Simulation summary

| Crystal | Space group | Case | Theory | Remark | Result |
|---|---|---|---|---|---|
| ScSi2NbO8 | I-4m2, tetragonal | -1.2% (110) biaxial strain | r2SCAN meta-GGA | - | harmonic mean of the directional hole effective masses 2.346 m₀; strain-induced change in total energy 3.699 meV per atom; average in-plane normal stress (+ tensile, − compressive) -4.454 GPa |
| ordered Mg0.5Zn0.5O | R3m, rhombohedral | -1.2% (0001) biaxial strain | DFT (PBEsol) | doubtful | harmonic mean of the directional hole effective masses 0.734 m₀ |
| HgGe2Br6 | P-3m1, trigonal | - | vdW-DF | doubtful | harmonic mean of the directional hole effective masses 1.809 m₀ |
| Hf2ZrS6 | - | atomically thin sheet, ε_biax = -0.75% in plane | DFT (PBEsol) | - | harmonic mean of the directional hole effective masses 0.235 m₀; strain-induced change in total energy 1.502 meV per atom; avg. in-plane σ_2D (tension > 0) -0.753 N/m |
| GeS | - | atomically thin sheet | WC | - | harmonic mean of the directional hole effective masses 0.200 m₀ |
| SnSeS | P1, triclinic | +1% (001) biaxial strain | PBE+D3(BJ) | - | harmonic mean of the directional hole effective masses 0.620 m₀; strain-induced change in total energy 1.803 meV per atom; average in-plane normal stress (+ tensile, − compressive) 1.206 GPa |
| Sr4ZrTi3O12 | Pmmm, orthorhombic | at p = 6 GPa | r2SCAN meta-GGA | - | harmonic mean of the directional hole effective masses 1.208 m₀ |
| WMoTe4 | P-6m2 | -1.5% biaxial strain in the (0001) plane | rev-vdW-DF2 | - | harmonic mean of the directional hole effective masses 0.560 m₀; strain-induced change in total energy 5.752 meV per atom; average in-plane normal stress (+ tensile, − compressive) -2.418 GPa |
| Mg2HgS3 | P3m1, trigonal | - | DFT (PBE) | - | harmonic mean of the directional hole effective masses 0.349 m₀ |
| SrAl2HfO6 | P4/mmm | at 6 GPa | mBJ | - | harmonic mean of the directional hole effective masses 1.012 m₀ |
| In4P3As | I-42m | - | DFT-LDA | - | harmonic mean of the directional hole effective masses 0.075 m₀; Hill shear modulus 32.56 GPa; E_VRH 84.23 GPa; elastic stiffness coefficient c11 96.53 GPa; elastic stiffness coefficient c12 53.80 GPa |
| Sr2Ca2As2O | Cmm2 | +1% biaxial strain in the (100) plane | r2SCAN meta-GGA | - | harmonic mean of the directional hole effective masses 0.413 m₀; strain-induced change in total energy 1.664 meV per atom; average in-plane normal stress (+ tensile, − compressive) 1.114 GPa |
| Li2TaNbO6 | C2, monoclinic | - | r2SCAN meta-GGA | - | harmonic mean of the directional hole effective masses 1.601 m₀ |
| orthorhombic ZnSiN2 | Pna21, orthorhombic | uniaxially strained by +1% along [100] | r2SCAN meta-GGA | - | harmonic mean of the directional hole effective masses 1.152 m₀; strain-induced change in total energy 1.043 meV per atom; applied uniaxial stress (σ > 0 for tension) 3.252 GPa |
| Cs2PdF6 | Fm-3m, cubic | - | DFT (PBEsol) | doubtful | harmonic mean of the directional hole effective masses 5.712 m₀ |
| NaCrSe2 | R-3m, rhombohedral | with the lattice vectors of NaCrS2 | DFT (PBEsol) | doubtful | harmonic mean of the directional hole effective masses 2.099 m₀ |
| ordered MgS0.8Se0.2 | I-4m2, tetragonal | - | DFT (PBEsol) | doubtful | harmonic mean of the directional hole effective masses 1.000 m₀ |
| ordered W0.25Mo0.75O2 | P-6m2, hexagonal | uniaxially strained by +2% along [1-100], zero transverse strain | DFT-LDA | doubtful: the gap is so narrow that the bands may be inverted | harmonic mean of the directional hole effective masses 0.529 m₀ |
| matlockite-type BaFI | - | uniaxially strained by +0.8% along [100] | mBJ | doubtful | harmonic mean of the directional hole effective masses 1.221 m₀ |
| monoclinic HfO2 | P21/c, monoclinic | - | optB88-vdW | - | harmonic mean of the directional hole effective masses 2.223 m₀ |
| InAlO3 | Cm | -1.5% uniaxial strain along [001] | DFT (PBE) | doubtful | harmonic mean of the directional hole effective masses 4.309 m₀ |
| KLiH2S2 | P-4m2, tetragonal | at p = 8 GPa | DFT (PBEsol) | - | harmonic mean of the directional hole effective masses 1.681 m₀ |
| ordered Mg3P1.5As0.5 | R-3m, rhombohedral | - | PBE+D3(BJ) | - | harmonic mean of the directional hole effective masses 0.436 m₀ |
| Ti5SiN8 | F-43m, cubic | +1% (001) biaxial strain | DFT (PBE) | - | harmonic mean of the directional hole effective masses 0.605 m₀; strain-induced change in total energy 2.374 meV per atom; average in-plane normal stress (+ tensile, − compressive) 3.704 GPa |